Computed values

crystal & space group & system & functional & remark & result & experiment \\
\hline
Cd2Zn4S5Se & Pm, No. 6 & bismuth-for-cadmium substitution (Bi_Cd) (next to 4 S), substituted fraction x = 1/4 & DD-RSH-CAM & doubtful & theoretical largest energy gap near the Fermi level 0.906 eV & - \\
double perovskite Ca2ScSbO6 & - & arsenic-for-antimony substitution (As_Sb), substituted fraction x = 1/4 & r²SCANh & - & theoretical largest energy gap near the Fermi level 5.169 eV; theoretical E_gap (HOMO-LUMO) 5.169 eV & - \\
β-Y2Si2O7 & - & cadmium-for-silicon substitution (Cd_Si), substituted fraction x = 1/6 & GW (G₀W₀@HSE06) & doubtful & theoretical largest energy gap near the Fermi level 3.242 eV & - \\
AuGa5Te8 & C2, No. 5 & iodine-for-tellurium substitution (I_Te) (site 2 of 4), substituted fraction x = 1/16 & HSE06 & - & theoretical largest energy gap near the Fermi level 0.545 eV; theoretical E_gap (HOMO-LUMO) 0.000 eV & - \\
Cs2SeF2Cl4 & I4/mmm & neutral Cl interstitial, 36-atom cell & HSE06 & doubtful: the cell, or its vacuum, may be too small for this result & theoretical largest energy gap near the Fermi level 1.245 eV & - \\
geikielite (MgTiO3) & R-3, No. 148 & chromium-for-magnesium substitution (Cr_Mg), substituted fraction x = 1/14 & r²SCAN0 & - & theoretical largest energy gap near the Fermi level 2.463 eV; M_tot per cell 4 μ_B; largest atomic spin magnetic moment 3.440 μ_B & undoped MgTiO3 (R-3): band gap 3.7 eV (298 K) \\
ScTl2BiS4 & P2/m & Ge substituting for Bi, 1 in 4 & HSE06 & - & theoretical largest energy gap near the Fermi level 0.521 eV; theoretical E_gap (HOMO-LUMO) 0.000 eV & - \\
Sr4Zr4O11 & P1 & Ta substituting for Zr (site 4 of 4), 1 in 8 & r2SCAN & doubtful: the moment doesn't fit the electron count, so bands are partly filled on this k-mesh & theoretical largest energy gap near the Fermi level 2.832 eV; theoretical E_gap (HOMO-LUMO) 0.000 eV & - \\